Calculations on Hf2Ti2Se5S3 in #1 with HISS (remark: doubtful: it includes the strain energy of another functional's geometry) yield an energy of mixing ΔE_mix (reference states: HfTiS4 and HfTiSe4, both in space group C2/c) of 3.297 meV per atom.